Crystal	Space group	System	Method	Remark	Result
Ba₃Zn₆Si₄TeO₂₀	C2/m, no. 12	free holes	HSE06 + spin-orbit coupling	-	absolute Seebeck coefficient S(T = 900 K) at doping level N = 1e+18 cm⁻³ 751 μV/K; absolute Seebeck coefficient S(T = 900 K) at doping level N = 1e+19 cm⁻³ 553 μV/K; absolute Seebeck coefficient S(T = 900 K) at doping level N = 1e+20 cm⁻³ 354 μV/K; absolute Seebeck coefficient S(T = 900 K) at doping level N = 1e+21 cm⁻³ 156 μV/K
dolomite calcium magnesium dicarbonate	-	conduction electrons	HSE06 + spin-orbit coupling	-	absolute Seebeck coefficient S(T = 900 K) at doping level N = 1e+18 cm⁻³ -737 μV/K; absolute Seebeck coefficient S(T = 900 K) at doping level N = 1e+19 cm⁻³ -539 μV/K; absolute Seebeck coefficient S(T = 900 K) at doping level N = 1e+20 cm⁻³ -343 μV/K; absolute Seebeck coefficient S(T = 900 K) at doping level N = 1e+21 cm⁻³ -163 μV/K
HfPN₃	C2/c, no. 15	free holes	r2SCAN + spin-orbit coupling	-	absolute Seebeck coefficient S(T = 900 K) at doping level N = 1e+18 cm⁻³ 726 μV/K; absolute Seebeck coefficient S(T = 900 K) at doping level N = 1e+19 cm⁻³ 528 μV/K; absolute Seebeck coefficient S(T = 900 K) at doping level N = 1e+20 cm⁻³ 332 μV/K; absolute Seebeck coefficient S(T = 900 K) at doping level N = 1e+21 cm⁻³ 158 μV/K
K₄CaU₃O₁₂	Im3̄m, no. 229	free holes	r2SCAN + spin-orbit coupling	-	absolute Seebeck coefficient S(T = 900 K) at doping level N = 1e+18 cm⁻³ 749 μV/K; absolute Seebeck coefficient S(T = 900 K) at doping level N = 1e+19 cm⁻³ 551 μV/K; absolute Seebeck coefficient S(T = 900 K) at doping level N = 1e+20 cm⁻³ 353 μV/K; absolute Seebeck coefficient S(T = 900 K) at doping level N = 1e+21 cm⁻³ 159 μV/K
Ag₂HgSiS₄	I4̄2m, no. 121	conduction electrons	HSE06 + spin-orbit coupling	-	absolute Seebeck coefficient S(T = 900 K) at doping level N = 1e+18 cm⁻³ -449 μV/K; absolute Seebeck coefficient S(T = 900 K) at doping level N = 1e+19 cm⁻³ -257 μV/K; absolute Seebeck coefficient S(T = 900 K) at doping level N = 1e+20 cm⁻³ -108 μV/K
BaSr2(PO4)2	R-3m	holes	r2SCAN + spin-orbit coupling	-	absolute Seebeck coefficient S(T = 900 K) at doping level N = 1e+18 cm⁻³ 867 μV/K; absolute Seebeck coefficient S(T = 900 K) at doping level N = 1e+19 cm⁻³ 669 μV/K; absolute Seebeck coefficient S(T = 900 K) at doping level N = 1e+20 cm⁻³ 470 μV/K; absolute Seebeck coefficient S(T = 900 K) at doping level N = 1e+21 cm⁻³ 271 μV/K
La₂Mo₂O₉ (lanthanum dimolybdate)	P1, no. 1	free holes	HSE06 + spin-orbit coupling	The holes are so heavy that they may hop rather than move in bands, which the calculation assumes	absolute Seebeck coefficient S(T = 900 K) at doping level N = 1e+18 cm⁻³ 821 μV/K; absolute Seebeck coefficient S(T = 900 K) at doping level N = 1e+19 cm⁻³ 622 μV/K; absolute Seebeck coefficient S(T = 900 K) at doping level N = 1e+20 cm⁻³ 424 μV/K; absolute Seebeck coefficient S(T = 900 K) at doping level N = 1e+21 cm⁻³ 224 μV/K
columbite-type zinc metavanadate	-	free holes	r2SCAN + spin-orbit coupling	-	absolute Seebeck coefficient S(T = 900 K) at doping level N = 1e+18 cm⁻³ 865 μV/K; absolute Seebeck coefficient S(T = 900 K) at doping level N = 1e+19 cm⁻³ 667 μV/K; absolute Seebeck coefficient S(T = 900 K) at doping level N = 1e+20 cm⁻³ 468 μV/K; absolute Seebeck coefficient S(T = 900 K) at doping level N = 1e+21 cm⁻³ 269 μV/K
CsCOF₃ (cesium trifluoromethanolate)	P2₁/c, no. 14	conduction electrons	HSE06 + spin-orbit coupling	-	absolute Seebeck coefficient S(T = 900 K) at doping level N = 1e+18 cm⁻³ -557 μV/K; absolute Seebeck coefficient S(T = 900 K) at doping level N = 1e+19 cm⁻³ -360 μV/K; absolute Seebeck coefficient S(T = 900 K) at doping level N = 1e+20 cm⁻³ -175 μV/K
layered perovskite distrontium titanate	-	conduction electrons	HSE06 + spin-orbit coupling	-	absolute Seebeck coefficient S(T = 900 K) at doping level N = 1e+18 cm⁻³ -634 μV/K; absolute Seebeck coefficient S(T = 900 K) at doping level N = 1e+19 cm⁻³ -436 μV/K; absolute Seebeck coefficient S(T = 900 K) at doping level N = 1e+20 cm⁻³ -238 μV/K; absolute Seebeck coefficient S(T = 900 K) at doping level N = 1e+21 cm⁻³ -61 μV/K
LaInTe₂	Amm2, no. 38	conduction electrons	r2SCAN + spin-orbit coupling	The undoped crystal's own electrons and holes change the coefficient by 10 μV/K or more up to 10¹⁹ per cm³ at 600 K and up to 10¹⁹ at 900 K, and the second set's often at heavier doping and lower temperature too. Those values hang on the gap, and on giving electrons and holes the same relaxation time. r2SCAN usually makes a gap too narrow. HSE06 gives these bands a gap of 0.41 eV	absolute Seebeck coefficient S(T = 900 K) at doping level N = 1e+18 cm⁻³ -59 μV/K; absolute Seebeck coefficient S(T = 900 K) at doping level N = 1e+19 cm⁻³ -144 μV/K; absolute Seebeck coefficient S(T = 900 K) at doping level N = 1e+20 cm⁻³ -204 μV/K; absolute Seebeck coefficient S(T = 900 K) at doping level N = 1e+21 cm⁻³ -96 μV/K
ZnWO₄ (zinc tungsten oxide)	P2₁/c, no. 14	conduction electrons	r2SCAN + spin-orbit coupling	The undoped crystal's own electrons and holes change the coefficient by 10 μV/K or more up to 10¹⁸ per cm³ at 900 K, and the second set's often at heavier doping and lower temperature too. Those values hang on the gap, and on giving electrons and holes the same relaxation time. r2SCAN usually makes a gap too narrow. HSE06 gives these bands a gap of 2.03 eV	absolute Seebeck coefficient S(T = 900 K) at doping level N = 1e+18 cm⁻³ -622 μV/K; absolute Seebeck coefficient S(T = 900 K) at doping level N = 1e+19 cm⁻³ -440 μV/K; absolute Seebeck coefficient S(T = 900 K) at doping level N = 1e+20 cm⁻³ -246 μV/K; absolute Seebeck coefficient S(T = 900 K) at doping level N = 1e+21 cm⁻³ -71 μV/K
Al₂WO₆	P3̄1m, no. 162	conduction electrons	r2SCAN + spin-orbit coupling	-	absolute Seebeck coefficient S(T = 900 K) at doping level N = 1e+18 cm⁻³ -844 μV/K; absolute Seebeck coefficient S(T = 900 K) at doping level N = 1e+19 cm⁻³ -645 μV/K; absolute Seebeck coefficient S(T = 900 K) at doping level N = 1e+20 cm⁻³ -447 μV/K; absolute Seebeck coefficient S(T = 900 K) at doping level N = 1e+21 cm⁻³ -249 μV/K
InGa₇As₈	F4̄3m, no. 216	free holes	r2SCAN + spin-orbit coupling	The undoped crystal's own electrons and holes change the coefficient by 10 μV/K or more up to 10¹⁸ per cm³ at 900 K, and the second set's often at heavier doping and lower temperature too. Those values hang on the gap, and on giving electrons and holes the same relaxation time. r2SCAN usually makes a gap too narrow. HSE06 gives these bands a gap of 1.00 eV	absolute Seebeck coefficient S(T = 900 K) at doping level N = 1e+18 cm⁻³ 223 μV/K; absolute Seebeck coefficient S(T = 900 K) at doping level N = 1e+19 cm⁻³ 423 μV/K; absolute Seebeck coefficient S(T = 900 K) at doping level N = 1e+20 cm⁻³ 244 μV/K; absolute Seebeck coefficient S(T = 900 K) at doping level N = 1e+21 cm⁻³ 102 μV/K
Ba₂Ga₂SiO₇	P2₁, no. 4	free holes	HSE06 + spin-orbit coupling	The holes are so heavy that they may hop rather than move in bands, which the calculation assumes	absolute Seebeck coefficient S(T = 900 K) at doping level N = 1e+18 cm⁻³ 784 μV/K; absolute Seebeck coefficient S(T = 900 K) at doping level N = 1e+19 cm⁻³ 586 μV/K; absolute Seebeck coefficient S(T = 900 K) at doping level N = 1e+20 cm⁻³ 387 μV/K; absolute Seebeck coefficient S(T = 900 K) at doping level N = 1e+21 cm⁻³ 183 μV/K
In₂S₃ (indium sulphide)	R3̄c, no. 167	conduction electrons	HSE06 + spin-orbit coupling	-	absolute Seebeck coefficient S(T = 900 K) at doping level N = 1e+18 cm⁻³ -357 μV/K; absolute Seebeck coefficient S(T = 900 K) at doping level N = 1e+19 cm⁻³ -174 μV/K